formula  space group  system  method  remark  result
At3 Cd1  #5  neutral astatine vacancy defect (v_At) (site 3 of 4), 32-atom supercell, Cd-rich conditions  r2SCAN+D3(BJ)  doubtful: it includes the strain energy of another functional's geometry  E_f 1.72 eV
(001) Ge1 Sc1 surface  #62  5.4 Å thick film  MVS  -  work function φ 3.68 eV
(010) Ga1 In4 P4 Sb1 surface  #44  8.4 Å thick film  TM  -  calculated band gap 0.61 eV
(100) Ag2 Ba1 In2 surface  #129  7.2 Å thick film  r2SCAN+SOC  doubtful: the cells may differ in a second way, such as a distortion that only some of them made, so their differences needn't come from the stated change  work function φ 3.25 eV
Al3 Nb2 Ni1  #166  -  PET-OMat-S (machine-learned potential)  -  volume per atom 15.0 Å³/atom
Hf4AlGe7  C2  Zn substituting for Al, 1 in 4  r2SCAN+SOC  -  electronic density of states near the Fermi level (within about 0.4 eV) 0.215 states/eV per atom
In2Ga2STe3  R3m  -  PBEsol  -  cell parameter a 4.142 Å; c-axis lattice parameter 40.40 Å; density 6.505 g/cm3; mean nearest-neighbour distance 2.877 Å; smallest interatomic separation 2.749 Å
C6 Nb1 Si3 Ti2  #156  neutral niobium vacancy defect (v_Nb), 48-atom host supercell, chemical potentials taken from the elemental phases  TM  doubtful: it includes the strain energy of another functional's geometry  E_f 3.99 eV
BaPr2CuO5  P4/mbm  -  r2SCAN  -  electronic density of states near the Fermi level (within about 0.4 eV) 0.348 states/eV per atom; spin polarization near the Fermi level 99.83 %; largest atomic spin magnetic moment 1.704 μ_B
(11-20) C1 Hf2 surface  #166  8.1 Å thick film  LDA  doubtful: it includes the strain energy of another functional's geometry  surface energy σ 3.06 J/m2
In1 O3 Y1  #185  carbon incorporated on the oxygen sublattice (C_O) (site 3 of 4), site fraction 1/18  r2SCAN  -  total spin magnetic moment of the cell 2 μ_B
AgCdGaTeSe2  Cc  -  PBEsol  -  volume per atom 27.4 Å³/atom
Ag1 Au1 Cs10 O4 Te2  #139  -  MS2  doubtful: it includes the strain energy of another functional's geometry  formation energy per atom -1.07 eV per atom
Ag1 Sr2 Zn1  #123  -  SevenNet-l3i5 (machine-learned potential)  without LO-TO splitting  top zone-centre optical mode 96 cm-1
Al2 As1 Ga2 Sb3  #8  -  r2SCAN  -  hole conductivity effective mass (directional harmonic mean) 0.147 m_e
La2PdAu3Ge4  P4mm  In substituting for Au (5-fold site), 1 in 12  PET-MAD-S 1.6 (machine-learned potential)  -  ΔE_sub 0.93 eV
(010) Cl6 Er1 Na3 surface  #14  3.6 Å thick film  r2SCAN+SOC  -  ionisation energy 6.85 eV
Fe1 Si2  #64  beryllium incorporated on the silicon sublattice (Be_Si) (site 1 of 2), x_Be = 6.25%  PBEsol+DMFT  -  largest lasting magnetic moment of any d shell in the paramagnetic regime 1.081 μ_B; largest equal-time local magnetic moment of any d shell 1.881 μ_B
Ge1 In1 La3  #69  zinc incorporated on the indium sublattice (Zn_In), site fraction 1/6  r2SCAN  -  electronic density of states near the Fermi level (within about 0.4 eV) 0.783 states/eV per atom
SnPo  F-43m  (110) surface, 10.2 Å film  HSE12  -  calculated direct band gap 1.365 eV
Pb3SnSe4  C2/m  -  r2SCAN  -  smallest interatomic separation 3.028 Å
Al3 As1 B4 N6  #160  phosphorus incorporated on the nitrogen sublattice (P_N) (site 1 of 6), x_P = 16.7%  HSE06  -  electronic density of states near the Fermi level (within about 0.4 eV) 0.021 states/eV per atom
KTlTe5  Cm  Hg substituting for Tl, 1 in 4  PET-MAD-S 1.6 (machine-learned potential)  -  ΔE_sub 1.01 eV
Nb3 Pt2 Ta1 Ti2  #5  -  vdW-DF-C09  doubtful: it includes the strain energy of another functional's geometry  formation energy per atom -0.54 eV per atom